{"compound": "La3Pd2Zn9", "space_group": "Immm", "method": "DFT-r2SCAN", "mean Bader basin volume (La) [Å³]": 22.3, "mean Bader basin volume (Pd) [Å³]": 21.4, "mean Bader basin volume (Zn) [Å³]": 17.5}
{"compound": "La6SiP2S3", "space_group": "C2/m", "method": "r2SCAN+rVV10", "mean Bader basin volume (La) [Å³]": 22.7, "mean Bader basin volume (Si) [Å³]": 34.2, "mean Bader basin volume (P) [Å³]": 32.0, "mean Bader basin volume (S) [Å³]": 29.8}
{"compound": "Fe2TiTe3", "space_group": "P21/m", "method": "r2SCAN+rVV10", "mean Bader basin volume (Fe) [Å³]": 13.9, "mean Bader basin volume (Ti) [Å³]": 11.1, "mean Bader basin volume (Te) [Å³]": 35.8}
{"compound": "LaCo2", "space_group": "P6/mmm", "method": "DFT-r2SCAN", "mean Bader basin volume (La) [Å³]": 22.2, "mean Bader basin volume (Co) [Å³]": 18.5}
{"compound": "Mg2Hg2RuO6", "space_group": "C2/m", "method": "DFT-r2SCAN", "mean Bader basin volume (Mg) [Å³]": 4.7, "mean Bader basin volume (Hg) [Å³]": 22.8, "mean Bader basin volume (Ru) [Å³]": 10.8, "mean Bader basin volume (O) [Å³]": 13.9}
{"compound": "Hf3Mn8Ga", "space_group": "P3m1", "method": "DFT-r2SCAN", "mean Bader basin volume (Hf) [Å³]": 15.3, "mean Bader basin volume (Mn) [Å³]": 15.0, "mean Bader basin volume (Ga) [Å³]": 17.6}
{"compound": "Sc2AsP", "space_group": "P4/mmm", "method": "DFT-r2SCAN", "mean Bader basin volume (Sc) [Å³]": 10.8, "mean Bader basin volume (As) [Å³]": 28.9, "mean Bader basin volume (P) [Å³]": 28.2}
{"compound": "CaPdSb", "space_group": "P-6m2", "method": "DFT-r2SCAN", "mean Bader basin volume (Ca) [Å³]": 13.9, "mean Bader basin volume (Pd) [Å³]": 25.6, "mean Bader basin volume (Sb) [Å³]": 30.7}
{"compound": "apatite-type Ba5Mn3O12F", "method": "r2SCAN+U", "mean Bader basin volume (Ba) [Å³]": 24.5, "mean Bader basin volume (Mn) [Å³]": 7.8, "mean Bader basin volume (O) [Å³]": 16.7, "mean Bader basin volume (F) [Å³]": 19.4}
{"compound": "LiCuP3O9", "space_group": "P-1", "method": "r2SCAN+U", "mean Bader basin volume (Li) [Å³]": 3.3, "mean Bader basin volume (Cu) [Å³]": 9.2, "mean Bader basin volume (P) [Å³]": 2.8, "mean Bader basin volume (O) [Å³]": 15.6}
{"compound": "C3H7O8Yb", "space_group": "P-1", "method": "r2SCAN+rVV10", "mean Bader basin volume (Yb) [Å³]": 11.8, "mean Bader basin volume (H) [Å³]": 3.4, "mean Bader basin volume (C) [Å³]": 5.7, "mean Bader basin volume (O) [Å³]": 16.0}
{"compound": "Tl2CeCu2S4", "space_group": "C2/m", "method": "DFT-r2SCAN", "mean Bader basin volume (Tl) [Å³]": 29.9, "mean Bader basin volume (Ce) [Å³]": 18.2, "mean Bader basin volume (Cu) [Å³]": 12.7, "mean Bader basin volume (S) [Å³]": 25.8}
{"compound": "Li3Mn2O5", "space_group": "P-1", "method": "r2SCAN+U", "mean Bader basin volume (Li) [Å³]": 2.9, "mean Bader basin volume (Mn) [Å³]": 7.1, "mean Bader basin volume (O) [Å³]": 12.7}
{"compound": "CsTl2NpI8", "space_group": "P-1", "method": "r2SCAN+U", "mean Bader basin volume (Cs) [Å³]": 43.5, "mean Bader basin volume (Tl) [Å³]": 33.8, "mean Bader basin volume (Np) [Å³]": 21.2, "mean Bader basin volume (I) [Å³]": 50.6}
{"compound": "Y2Pd5Au", "space_group": "Pbam", "method": "DFT-r2SCAN", "mean Bader basin volume (Y) [Å³]": 13.2, "mean Bader basin volume (Pd) [Å³]": 18.5, "mean Bader basin volume (Au) [Å³]": 20.6}
{"compound": "Cs2KNaSn4", "space_group": "Cmcm", "method": "DFT-r2SCAN", "mean Bader basin volume (Cs) [Å³]": 43.2, "mean Bader basin volume (K) [Å³]": 27.5, "mean Bader basin volume (Na) [Å³]": 11.7, "mean Bader basin volume (Sn) [Å³]": 52.1}